crystal & method & remark & thermochemical onset at 0 K [eV] \\
\hline
the gas-phase ion-pair formation e⁻ + Mo(NtBu)Cl → Mo(NtBu)⁺ + Cl⁻ + e⁻ & PBE0-D3(BJ)//ωB97X-D3(BJ) & not checked against measurements & 7.40 \\
gas-phase ion-pair formation e⁻ + Ge(CH2tBu)Cl3 → Ge(CH2tBu)Cl2⁺ + Cl⁻ + e⁻ & ωB97M-V//ωB97X-D3(BJ) & not checked against measurements & 7.64 \\